DFT results

At the r²SCAN+rVV10 level, NH on fluorinated α-Al2O3(0001) with 15.3 bridging F/nm² (coverage 0.73 per nm², intact) (remark: at best metastable, as a reacted form is lower in r2SCAN+rVV10) shows a minimum nonbonded N(ads)···F(surf) distance of 2.93 Å and a largest change in nitrogen-hydrogen bond length on adsorption of 0.000 Å.